Calculated properties

| Crystal | Symmetry | Case | Functional | Remark | Lowest optical phonon at the zone centre (negative if imaginary) [cm⁻¹] |
|---|---|---|---|---|---|
| AlGaInP3 | P3m1, no. 156 | - | GFN1-xTB (tight binding) | - | 50.10 |
| C6H8O2 | C2/c, no. 15 | at 2 GPa | rVV10 | - | 52.88 |
| Co2ScTi | P4/mmm, no. 123 | - | PET-OMat-S (machine-learned potential) | - | 140.6 |
| CoW3 | Fm-3m, no. 225 | - | DFT (PBEsol) | - | 134.2 |
| MgPd4Sn2Sr | R-3m, no. 166 | - | SevenNet-l3i5 (machine-learned potential) | - | 42.59 |
| ordered Cd0.75Zn0.25S0.25Te0.75 | R3m, no. 160 | - | Stillinger-Weber (force field) | - | 37.90 |
| ordered ScCo2Sn0.5Ge0.5 | P4/nmm, no. 129 | - | PET-OMat-S (machine-learned potential) | - | 85.00 |
| C4H6Cl10Si4 | P-1, no. 2 | at 4 GPa | HSE06+D3(BJ) | - | 69.56 |
| ordered RbZn0.5Cd0.5As | P-4m2, no. 115 | - | PET-OMat-S (machine-learned potential) | - | 32.69 |
| Al8MoNiTa2 | P3m1, no. 156 | - | EAM (force field) | - | -68.55 |
| Co3IrNbTa | R3m, no. 160 | - | HSE06 hybrid DFT | doubtful | 85.34 |
| NiZr3 | Pm-3n, no. 223 | - | EAM (force field) | - | 29.95 |
| Sr2CdAl7 | P-4m2 | - | DFT (PBEsol) | - | 56.45 |
| MoZrSnSe6 | P312 | - | rev-vdW-DF2 | - | 26.28 |
| O4SiTi | P21, no. 4 | - | rigid-ion Morse (force field) | - | 48.72 |
| Co3Mo2Rh3 | Amm2, no. 38 | - | PET-OMat-S (machine-learned potential) | - | 117.0 |
| Ba2BiN4V | P4mm, no. 99 | - | PET-MAD-S 1.6 (machine-learned potential) | - | 38.53 |
| Al3As2CuTe2 | P-4m2, no. 115 | - | DFT (PBEsol) | - | 48.17 |
| AuO2SeTl5 | P4/mmm, no. 123 | - | DFT (PBEsol) | - | -107.4 |
| CoGe4Pd2 | C2/m, no. 12 | - | MACE-MPA-0 (machine-learned potential) | - | 70.79 |
| Ca3GeO5 | P-43m, no. 215 | - | rigid-ion Morse (force field) | - | 136.5 |
| ReFeRhGe | F-43m | - | HSE06 hybrid DFT | doubtful | 125.5 |
| AuInSn | R3m, no. 160 | - | SevenNet-0 (machine-learned potential) | - | 60.32 |
| FeNi4Cu3 | P4/mmm | - | MACE-MPA-0 (machine-learned potential) | - | 77.18 |